## amorphous oxide with a metal composition of In:Ga:Zn = 3:1:2, O atom (bonded to 1 In, 1 Ga and 2 Zn; 2.61 Å from the defect) at interstitial H (charge -1; as a hydroxyl; nearest metals Zn at 2.5 Å, Ga at 2.6 Å, Zn at 2.6 Å, Zn at 2.6 Å and In at 2.7 Å)
HSE06 on r²SCAN geometries results
remark: such values missed their lab check; a learned potential made the glass; it may ionize in a larger cell; metals trap two of the electrons, and in HSE06 such forms are almost never as stable as charge +1; includes a lasting rearrangement of the glass
¹⁷O C_Q: 2.85 MHz